Calculated properties

## B1 Ga3 P4 (space group No. 115)
MACE-MPA-0+D3(BJ) (machine-learned potential) results
remark: without LO-TO splitting
highest optical phonon frequency at Γ: 514 cm⁻¹

## Cr1 Mo2 Nb1 O6 (space group No. 146)
DFT (PBEsol) results
remark: doubtful; without LO-TO splitting
highest optical phonon frequency at Γ: 659 cm⁻¹

## magnesium boron nitride (space group No. 123), -2.4% uniaxial strain along [001]
r2SCAN meta-GGA results
total energy per atom referenced to zero strain: 5.360 meV/atom
uniaxial stress σ (positive in tension): -6.771 GPa

## Pt2 Ta1 (space group No. 71), at 3 GPa
EAM (force field) results
remark: doubtful: it relaxed to a cell whose proportions differ from the given one's by over 8%
lowest q = 0 optical phonon frequency ν_opt (minus sign if imaginary): 58.51 cm⁻¹